First-principles data

We ran PBEsol on a neutral O interstitial in LaCu7O12 (Im-3) (40-atom cell) and found that its density of states within about 0.4 eV of the Fermi level is 0.455 states/eV per atom.